Computed values

We ran r²SCAN-D4/SMD//B3LYP-D4 on Si-Si bond cleavage in Si(OH)3-SiH3 (a cluster model of silicon) by F⁻ in aqueous solution (associative pathway, 4 additional explicit waters, etchant concentration 1 mol/L) (remark: this method missed its lab check; the change with temperature is unreliable) and found that its base-10 logarithm of the per-bond Eyring rate in s⁻¹ at 80 °C and an etchant concentration of 1 mol L⁻¹ is 5.2.
When the reaction [C4H7O2]* + HfCp(NMe2)3 → NMe2* + [C4H7O2]Hf(C5H5)(NMe2)2 (HfCp(NMe2)3 = (cyclopentadienyl)tris(dimethylamido)hafnium) at a full inhibitor layer of butanoic acid (bound by nPrCOOH + OH* → C4H7O2* + H2O; 3.4 per nm²), less one molecule per cell, on amorphous SiO2 with 4.1 OH/nm² (simulation cell cross-section 1.45 nm²) is calculated with rev-vdW-DF2//r²SCAN+rVV10 (remark: not checked against measurements; one patch of a glass that a learned potential made; the by-product is still bonded; the slab has a lower form), the energy change on going from the separated reactants to an intermediate that retains the by-product is 0.40 eV.
When a Pbcn ZrO2 (110) slab in vacuum (2 cation layers) (5.0 x 5.6 x 5.2 Å reference cell for hkl, uncovered surfaces, symmetry kept fixed) is calculated with one-shot HSE06 on r²SCAN+rVV10 orbitals and geometries (remark: not checked against measurements; the Pbcn crystal isn't quite a minimum; keeps its phase only while its symmetry is held; the k-mesh can miss a band edge), the ionisation energy (mean of both faces) is 7.43 eV, the mean of the top- and bottom-surface EAs is 1.68 eV and the theoretical bandgap energy (counting any surface states) is 5.75 eV.
We ran ωB97M-V//r²SCAN+rVV10 on the reaction Mo(CO)6 → Mo(CO)5* + CO on amorphous InGaZnO4 with 6.9 OH/nm² (simulation cell cross-section 1.16 nm²) (remark: r2SCAN+rVV10 missed its lab check on barriers; one patch of a glass that a learned potential made; the slab has a lower form) and found that its E_a from the adsorbed state is 1.13 eV and its TS energy relative to separated reactants is 0.36 eV.
We ran B2GP-PLYP-D3(BJ)//ωB97X-D3(BJ) on Mo⁻ production from gas-phase MoCl by electron attachment with Cl atom loss (remark: not checked against measurements) and found that its 0 K thermochemical limit for the reaction is 3.27 eV.
We ran r²SCAN+rVV10 on Zr(NEtMe)4 adsorbed on bare Cu(111) (molecularly adsorbed at 0.67 per nm²) and found that its q_ads (Bader, net) is 0.11 e and its change in work function on adsorption (ΔΦ) is -1.35 eV.
We ran rev-vdW-DF2 on the reaction Co(EtCp)* → Co(cyclo[C(CHCH3)CHCHCHCH])* + H* on Co(0001) (remark: this method puts whole depositions too far uphill) and found that its ΔE of reaction with adsorbates at infinite separation is 0.13 eV.
When a C atom (bonded to 2 F, and to O and Mg of the surface) of intact adsorbed CF2 on bare (100) face of MgO (0.71 nm⁻² coverage) is calculated with HSE06 ΔSCF on r²SCAN+rVV10 geometries (remark: its lab check passed, but had no case like this; at best metastable, as a reacted form is lower), the C 1s binding energy (referenced to the vacuum level of the adsorbate-free surface, calibrated to one measured line) is 293.24 eV.